Computed values

Na2Sr2O3 (R-3m)
functional: the Wannier-Mott model (on r2SCAN's masses and permittivity)
binding energy of the exciton by the Wannier-Mott model: 0.438 eV
radius of the exciton by the Wannier-Mott model: 5.1 Å

Sn3Se2Br2 (P21/m)
functional: the Wannier-Mott model (on r2SCAN's masses and permittivity)
binding energy of the exciton by the Wannier-Mott model: 0.066 eV
radius of the exciton by the Wannier-Mott model: 13.1 Å

wulfenite (PbMoO4) (I41/a)
functional: the Wannier-Mott model (on r2SCAN's masses and permittivity)
binding energy of the exciton by the Wannier-Mott model: 0.300 eV
radius of the exciton by the Wannier-Mott model: 4.8 Å